Calculated properties

Calculations on Pt5TlSi in P4/mmm, #123 with DFT-r2SCAN yield a resistivity rise at 300 K of 0.35 % per K, a resistivity at 77 K of 3.8 μΩ cm, a resistivity of 8nm wire along best of three axes at 300 K of 31 μΩ cm, a current weighted mean free path at 300 K of 9.1 nm, a Drude lifetime at 300 K of 13 fs and an electronic thermal conductivity by Wiedemann Franz at 300 K of 41 W/(m K).